First-principles data

| formula | symmetry | functional | total magnetic moment per atom [μB/atom] |
|---|---|---|---|
| Li$_2$GaBO$_4$ | Pmn2$_1$ | r2SCAN meta-GGA | 0.00 |
| LiCu$_2$Sn | P6$_3$/mmc | r2SCAN meta-GGA | 0.00 |
| AgBiSBr$_2$ | Cmcm | r2SCAN meta-GGA | 0.00 |
| BaNiF$_5$ | P4$_2$/mmc | r²SCAN+U | 0.00 |
| LiLaPtSn | P6$_3$mc | GGA-PBE | 0.00 |
| fergusonite lutetium tantalate | C2/c | GGA-PBE | 0.00 |
| Mg$_2$Ag$_3$ | P2/m | r2SCAN meta-GGA | 0.00 |
| Fe$_4$O$_5$(OH)$_3$ | Pm | r²SCAN+U | 0.06 |